Simulation summary

TASK run on an O vacancy with added 2 H near the interface of amorphous HfO2 on monolayer WSe2, 2.0 Å into the amorphous HfO2 from interface 1 (remark: one site in one model; one charge is only metastable; the same calculation in HSE06 missed its lab check) finished: ε(+2/+1) − E_VBM (monolayer WSe2) = 2.30 eV, ε(+1/0) − E_VBM (monolayer WSe2) = -0.17 eV